DFT results

With r2SCAN meta-GGA, we obtain for the (100) face of PbGe₁₂Si₁₁O₄₈ [No. 5] a surface energy of 1.23 J/m2.
Calculations on the (001) face of ordered CdTe₀.₇₅Se₀.₂₅ [No. 121] with r2SCAN meta-GGA yield a surface energy of 0.37 J/m2.
With r2SCAN meta-GGA, we obtain for the (110) face of lanthanum(III) molybdate [No. 15] a surface energy of 0.47 J/m2.
Calculations on the (001) face of α-copper diarsenate with r²SCAN+U yield a surface energy of 0.67 J/m2.